Computed values

crystal & symmetry & case & method & remark & result \\
\hline
amorphous Si3N4 with 4.3 NH2 and 4.3 NH per nm² & - & reaction N-H* + MoO2Cl2 → N-MoO2Cl* + HCl at a full inhibitor layer of benzotriazole (bound by benzotriazole + NH2* → C6H4N3* + NH3; 3.4 per nm²), less one molecule per cell,, 1.16 nm² cell & optB88-vdW//r²SCAN+rVV10 & not checked against measurements; its edge-sharing tetrahedra may be unusually reactive; one patch of a glass that a learned potential made; the slab has a lower form & apparent barrier (transition state vs. separated reactants) 0.25 eV; activation barrier from the adsorbed state 1.53 eV; ΔE$_r$ for forming the adsorbed products from the non-interacting reactants 0.05 eV; E(separated products) − E(separated reactants) -0.11 eV \\
TiN(111), with a full layer of NH in the places of the next N & - & reaction N-H* + SiMe3(NMe2) → N-SiMe3* + HNMe2 (first ligand exchange), in-plane supercell area 0.93 nm² & rev-vdW-DF2//r²SCAN+rVV10 & r2SCAN+rVV10 missed its lab check on barriers & activation energy from the adsorbed state 2.51 eV; apparent activation energy (TS relative to the separated reactants) 1.93 eV; reverse reaction barrier relative to the adsorbed product state 1.62 eV; E$_a$,overall incl. desorption (largest energy increase from any state to a later one) 2.51 eV \\
am-InGaZnO$_4$ & - & O atom (neighbours Zn at 2.06 Å (which has 4 O), In at 2.11 Å (5 O), In at 2.15 Å (5 O), In at 2.24 Å (6 O); 2.32 Å from the defect) at an O vacancy (charge +2; the missing O was bonded to 2 In, 1 Ga and 1 Zn; nearest metals In at 2.3 Å, In at 2.3 Å, Zn at 2.5 Å, Ga at 2.9 Å and Ga at 3.2 Å) & LAK ΔSCF on r²SCAN geometries & not checked against measurements; a learned potential made the glass; without the cell's charged background, about 0.2 eV higher per unit of positive charge & O 1s BE shift vs. mean O BE of the defect-free film 0.81 eV \\
SiO2 & P3121 & α-quartz structure, in shear on (0001) along [-12-10], other stresses relaxed & r²SCAN & the indices depend on the axes' setting, which may be turned 180° about c from the usual one; past the peak, where the crystal may have given way; past the first instability in r2SCAN & ε$_⊥$ (normal to the slip plane) at shear strain γ = 14.9% -1.4 % \\